tetragonal Sn3Si(110) surface [I-42d] (11.2 Å film) was studied in DFT (LDA), where its E_vac − EF equals 4.60 eV.

Within DFT-PBE, monoclinic Ge2BiSbTe5(010) surface [Cm] (9.1 Å film) is found to have an E_vac − EF of 4.40 eV.

tetragonal Fe2MoTi(110) surface [P4/mmm] (6.3 Å film) was studied in DFT-PBE, where its E_vac − EF equals 4.46 eV.

Within DFT-PBEsol, hexagonal WZrC2(11-20) surface [P-6m2] (9.1 Å film) is found to have an E_vac − EF of 3.42 eV.

monoclinic NiAs2(001) surface [C2/c] (10.5 Å film) was studied in DFT-PBEsol, where its E_vac − EF equals 4.91 eV.

rock-salt ScS(110) surface [Fm-3m] (5.5 Å film) was studied in DFT-PBEsol, where its E_vac − EF equals 2.92 eV.

Within vdW-DF-cx, a (10-10) film of TaW2 (about 8 Å thick ({211} on the underlying cubic axes)) is found to have an E_vac − EF of 4.43 eV.

orthorhombic MnLaSi2(001) surface [Cmcm] (6.0 Å film) was studied in DFT-PBEsol, where its E_vac − EF equals 3.62 eV.